Simulation summary

* gallium zinc oxide (amorphous, 1 Ga per 2 Zn), O atom (neighbours Ga at 1.83 Å (which has 4 O), Ga at 1.84 Å (4 O), Zn at 2.13 Å (4 O); 3.5 Å from the defect) at an O vacancy (charge +2; the missing O was bonded to 1 Ga and 2 Zn; nearest metals Ga at 1.9 Å, Zn at 2.6 Å, Zn at 3.0 Å, Ga at 3.0 Å and Zn at 3.6 Å): r²SCAN ΔSCF (remark: not checked against measurements; a learned potential made the glass; without the cell's charged background, about 0.2 eV higher per unit of positive charge) oxygen 1s core-level binding energy minus its mean value in the film without defects -0.33 eV
* hexagonal TaN [P$\bar{6}$2m], ε-phase structure, in shear on (11-20) along [0001], other stresses relaxed: r²SCAN change in volume when sheared to 1.4% strain 0.0 %, change in volume when sheared to 3.5% strain 0.1 %, change in volume when sheared to 7% strain 0.4 %, change in volume when sheared to 10.5% strain 0.9 %, change in volume when sheared to 14% strain 1.6 %, change in volume when sheared to 17.5% strain 2.5 %
* reaction MoI* + H* → Mo* + HI* on Mo/Si-terminated tetragonal MoSi2(110): rev-vdW-DF2 (remark: this method missed its lab check; no saddle, and the path may rise further) maximum energy along the proposed reaction path, relative to the separately adsorbed reactants 1.78 eV
* substitutionally Si-doped Zn$_{2}$SnO$_{4}$ (P$_{4122}$) (12.5% of Zn sites, 3.1×10²¹ cm⁻³), periodic array of neutral dopants, site beside 4 O, at the undoped r2SCAN lattice, site symmetry 1, no spin-orbit coupling: r²SCAN (remark: not checked against measurements; the host is distorted throughout the cell) calculated ⟨E⟩ − E$_{v}$ of the impurity band in the bandgap 2.21 eV, calculated bottom of the impurity band in the band gap, measured from the valence band maximum 1.19 eV, calculated in-gap impurity band top (VBM = 0) 2.55 eV, fractional occupation of the impurity band in the band gap 100 %, fraction of the in-gap impurity band localized on Si 2 %, contribution of the atoms neighboring Si to the in-gap impurity band 17 %
* V_O + 2 H near the m-HfO$_{2}$(001)/a-SiO$_{2}$ interface, 5.9 Å into the monoclinic HfO2 from interface 1: HSE (remark: one site in one model; its depth differs with its charge) total spin magnetic moment (q = +1) 1 Bohr magnetons, Hirshfeld spin population of the most spin-polarized atom, Hf, charge state +1 0.39 Bohr magnetons
* indium zinc oxide (amorphous, 1 In per 1 Zn), O atom (bonded to 3 In and 1 Zn; 3.01 Å from the defect) at an O vacancy holding two H (charge +2; as one H on metal and a hydroxyl; the missing O was bonded to 3 In; nearest metals In at 1.9 Å, In at 2.3 Å, In at 2.7 Å, Zn at 3.3 Å and Zn at 3.4 Å): HSE06 on r²SCAN geometries (remark: such values missed their lab check; a learned potential made the glass; includes a lasting rearrangement of the glass) ¹⁷O quadrupole coupling C_Q (eQV_zz/h) -3.04 MHz
* rearranged form of fluorinated α-Al2O3(1-102), with terminal F and bridging F, after adsorbing 6.6 HF per nm², 1.22 nm² cell: r²SCAN+rVV10 (remark: a rebuilt layer, which a real surface needn't reach) valence band edge of the top half of the slab, referenced to the vacuum level -7.81 eV, LUMO level of the upper half of the slab relative to vacuum -1.49 eV
* buckled-dimer Si$_{0.5}$Ge$_{0.5}$(100)p(2×2) surface without adsorbates, I atom (bonded to Si, and to Si of the surface) of intact adsorbed SiH2I2, coverage 0.82 per nm²: r²SCAN ΔSCF on r²SCAN+rVV10 geometries (remark: its lab check passed, but had no case like this; one random arrangement of the alloy; at best metastable, as a reacted form is lower) I 3d5/2 core-level binding energy (CLBE, from the surface's pre-adsorption vacuum level, aligned to one measured peak) 625.90 eV
* bimolecular gas-phase addition step Si$_{2}$H$_{6}$ + MoOCl$_{3}$ → Mo(SiH$_{3}$O)(SiH$_{3}$)Cl$_{3}$: PBE0-D3(BJ)//ωB97X-D3(BJ) (remark: not checked against measurements) enthalpy of reaction at 298 K -54.2 kJ mol⁻¹
* reaction 2 Ni(s) + O2(g) → 2 NiO(s): r²SCAN+rVV10//rev-vdW-DF2 (remark: not checked against measurements) reaction energy (electronic) -5.02 eV, Gibbs free energy of reaction at 200 °C and 1 bar partial pressure of each gas -4.16 eV, Gibbs free energy of reaction at 300 °C and 1 bar partial pressure of each gas -3.99 eV, Gibbs free energy of reaction at 400 °C and 1 bar partial pressure of each gas -3.82 eV
* 2,3-dimethylbutadiene (dmbd) ligand-loss step Ru(dmbd)(CO)$_{3}$* → Ru(CO)$_{3}$* + dmbd* on Ru(0001) precovered with 7.5 NH per nm², 1.59 nm² cell, dmbd: 2,3-dimethylbutadiene: harmonic transition-state theory on optB88-vdW//rev-vdW-DF2 (remark: the same calculation in rev-vdW-DF2 missed its lab check on clean surfaces' barriers; a ligand is bound by another atom than usual; the layer has a lower arrangement that the search missed; a lower path may have been missed; only an estimate, as no saddle converged; may be too fast, as any rise to the separated fragments isn't counted) 200 °C forward rate constant, log10(k/s⁻¹) 3.7, 300 °C forward rate constant, log10(k/s⁻¹) 5.7, 400 °C forward rate constant, log10(k/s⁻¹) 7.2
* gallium zinc oxide (amorphous, 1 Ga per 1 Zn), Zn atom (neighbours O at 1.88, 1.94, 2.03 and 2.12 Å; nearest metal Ga at 2.81 Å; 2.55 Å from the defect) at an O vacancy (charge +2; the missing O was bonded to 1 Ga and 2 Zn; nearest metals Zn at 2.5 Å, Zn at 2.5 Å, Ga at 2.8 Å, Ga at 3.1 Å and Ga at 3.4 Å): LAK on r²SCAN geometries (remark: such values missed their lab check; a learned potential made the glass; includes a lasting rearrangement of the glass) ⁶⁷Zn quadrupole coupling C_Q (eQV_zz/h) 30.5 MHz, electric field gradient asymmetry parameter 0.57
* hydrolysis of the Si–Br bond in Si(SiH$_{3}$)$_{3}$–Br (a cluster model of halogen-etched silicon) in aqueous solution, 6 further explicit waters, in pure water, associative path: r²SCAN-D4/SMD//B3LYP-D4 (remark: this method missed its lab check; no saddle was found, so a constrained structure stands in for it) first transition-state free energy referenced to the reactants at infinite separation (silicon–oxygen bond formation, 25 °C) 27.2 kJ mol⁻¹
* aqueous cleavage of the Si-O bond of Si(OH)2-O in the ring Si(OH)2O(SiH2O)4 (a cluster model of SiO2) by F⁻ with NH4⁺, 3 further explicit waters, etchant at 1 mol/L, its parts already together, associative path: ωB97M-V/C-PCM//B3LYP-D4 (remark: this method missed its lab check; the change with temperature is unreliable) log10 of the Eyring rate constant per bond (s⁻¹) at 80 °C and 1 M preassociated etchant 2.8
* bixbyite In$_{2}$O$_{3}$, complex formed by Ti replacing In and C replacing O, in its lowest form at each charge: HSE (remark: not checked against measurements) defect relaxation volume in charge state +2 at E$_{F}$ = E$_{VBM}$ 0.4 Å³, V$_{rel}$ (q = +2, E$_{F}$ = CBM) 12.3 Å³
* wurtzite GaN [P6$_{3}$mc], complex formed by Mg replacing Ga and Cd replacing Ga, charge -1, spin 1/2, about Cs symmetry, nucleus: N with 3 Ga at 1.91 to 1.92 Å and 1 Mg at 2.05 Å, 3.11 Å from the atom with the most spin: r²SCAN on HSE06 geometries ¹⁴N nuclear quadrupole coupling constant -1.52 MHz, spin-up minus spin-down electron count in the atom's Voronoi cell 0.063 electrons
* isolated W adatom on Ag(111) under 3% biaxial compressive strain: GGA-PBEsol (remark: the same calculation in r2SCAN+rVV10 missed its lab check on metal adatoms) ΔE$_{ads}$ from the free atom (negative = exothermic) -2.601 eV
* amorphous In-Ga-Zn oxide (In:Ga:Zn = 1:1:2), Ga atom (neighbours O at 1.83, 1.86 and 1.88 Å; H at 1.61 Å; nearest metal Ga at 3.05 Å; 1.61 Å from the defect) at an O vacancy holding two H (charge 0; as two H on metals; the missing O was bonded to 1 Ga and 2 Zn; nearest metals Ga at 1.9 Å, Zn at 1.9 Å, Zn at 2.1 Å, Zn at 3.1 Å and Ga at 3.3 Å): HSE06 ΔSCF on r²SCAN geometries (remark: not checked against measurements; a learned potential made the glass) gallium 2p core-level binding energy minus its mean value in the film without defects 0.12 eV
* amorphous InGaZnO_x (In/Ga/Zn molar ratio 10/1/1), O atom (bonded to 3 In; 3.63 Å from the defect) at interstitial H (charge -1; as a hydroxyl; nearest metals In at 2.4 Å, In at 2.5 Å, In at 2.7 Å, In at 2.9 Å and Ga at 3.2 Å): r²SCAN (remark: not checked against measurements; a learned potential made the glass; it may ionize in a larger cell; metals trap two of the electrons, and in HSE06 such forms are almost never as stable as charge +1; includes a lasting rearrangement of the glass; without the cell's charged background, about 0.2 eV higher per unit of positive charge; with the core hole its sign may differ) initial-state O 1s core-level shift (CLS) from the mean O binding energy in the defect-free film -0.50 eV, change in the atom's initial-state O 1s binding energy on introducing the defect 0.01 eV
* BPSG dielectric containing three boron and two phosphorus atoms per 14 silicon atoms (represented by Si$_{28}$B$_{6}$P$_{4}$O$_{75}$), reaction Si-O + HCl → Si-Cl + H-O of one molecule with one Si-O bond, at one 1.61 Å bond picked for a low transition state, with the attacked Si bonded to 4 O, and the leaving O to 2 Si at an angle of 140° to the bond: r²SCAN+rVV10 (remark: the glass is a bond-switching model) change in zero-point energy on forming the prereaction complex from the gas-phase molecule and the empty glass 0.07 eV
* amorphous InGaZnO4 with 6.9 OH per nm², band of the Ga-O stretch of O bonded to Ga and Mo (mixed with the Mo-O stretch of O bonded to Ga and Mo; one mode per cell) at the reacting site after the step O-H* + MoO2Cl2 → O-MoO2Cl* + HCl, 1.2 nm² cell: r²SCAN+rVV10 (remark: not checked against measurements; one small patch, and a learned potential made the glass; the product may have lower forms; less sure, as it couples to atoms that were held) absolute IR intensity A per cell (E-field perpendicular to the surface) 5.3 km/mol
* indium zinc oxide (amorphous, 1 In per 5 Zn), 78 O atoms, defect-free, quenched sample 6: r²SCAN (remark: not checked against measurements; a learned potential made the glass) initial-state O 1s XPS shift (std. dev. over atoms) 0.29 eV, minimum initial-state O 1s binding energy shift relative to the mean -0.68 eV, max. initial-state O 1s BE shift (vs. the mean of these O atoms) 0.56 eV
* amorphous In-Ga-Zn oxide (In:Ga:Zn = 2:1:3), O atom (bonded to 1 In and 3 Zn; to 4 Zn without the defect; 2.79 Å from the defect) at interstitial H (charge -1; as H on metal; nearest metals Zn at 1.7 Å, Zn at 1.7 Å, Zn at 2.5 Å, Zn at 2.7 Å and In at 3.0 Å): r²SCAN (remark: not checked against measurements; a learned potential made the glass; usually not the lowest form at this charge; includes a lasting rearrangement of the glass; without the cell's charged background, about 0.2 eV higher per unit of positive charge; with the core hole its sign may differ) initial-state O 1s core-level shift (CLS) from the mean O binding energy in the defect-free film -0.04 eV, change in the atom's initial-state O 1s binding energy on introducing the defect 0.02 eV
* indium gallium oxide (amorphous, 2 In per 1 Ga), O atom (bonded to 3 In and 1 Ga; 2.51 Å from the defect) at interstitial H (charge -1; as a hydroxyl; nearest metals In at 2.4 Å, In at 2.5 Å, In at 2.5 Å, In at 2.6 Å and Ga at 3.0 Å): HSE06 on r²SCAN geometries (remark: such values missed their lab check; a learned potential made the glass; metals trap two of the electrons, and in HSE06 such forms are almost never as stable as charge +1; includes a lasting rearrangement of the glass) ¹⁷O quadrupole coupling C_Q (eQV_zz/h) -2.78 MHz